## first transition state in the aqueous cleavage of the Si-O bond of Si(SiH3)3-OH (a cluster model of silicon) by F⁻, 3 further explicit waters, etchant at 1 mol/L, associative path; at this point: Si-F forms
ωB97M-V/SMD//B3LYP-D4 results
bond order (Wiberg) of the nascent Si–F bond: 0.17